According to r2SCAN+rVV10, a sheet of BiSbSeTe2 (remark: doubtful) has a conduction band minimum below the vacuum level of 4.29 eV.
At the LDA level, a sheet of WS2 (parallel-stacked bilayer, S on top of S) shows a conduction band minimum below the vacuum level of 4.08 eV.
At the PBE level, a sheet of WTe2 (parallel-stacked bilayer, Te on top of Te) shows a conduction band minimum below the vacuum level of 3.55 eV.
According to HSEsol, a sheet of MoS2 (two layers, turned 180°, S over Mo) has a conduction band minimum below the vacuum level of 4.10 eV.
According to PBE+D3(BJ), a sheet of MoSeTe (two monolayers stacked with a 180° twist, selenium above tellurium) (remark: doubtful) has a conduction band minimum below the vacuum level of 3.40 eV.
At the r2SCAN+D3(BJ) level, a sheet of BiSbS3 (2L, parallel, top-layer S over bottom-layer Bi) (remark: doubtful) shows a conduction band minimum below the vacuum level of 5.27 eV.
At the r2SCAN+rVV10 level, a sheet of MoSe2 (bilayer, one layer rotated by 180°, Se at the hollow site) shows a conduction band minimum below the vacuum level of 4.00 eV.
At the HSEsol level, a sheet of BiSbSe2Te (parallel-stacked bilayer, Se on top of Se) (remark: doubtful) shows a conduction band minimum below the vacuum level of 4.69 eV.
At the PBE+D3(BJ) level, a sheet of SnZnTe2 (remark: doubtful) shows a conduction band minimum below the vacuum level of 4.61 eV.
According to LDA, a sheet of Bi2Se2Te (two layers, parallel, Se over Se) has a conduction band minimum below the vacuum level of 5.03 eV.
At the r2SCAN level, a sheet of GeSb2Te4 (remark: doubtful) shows a conduction band minimum below the vacuum level of 4.14 eV.
According to MS2, a sheet of GeSb2S4 (remark: doubtful) has a conduction band minimum below the vacuum level of 4.90 eV.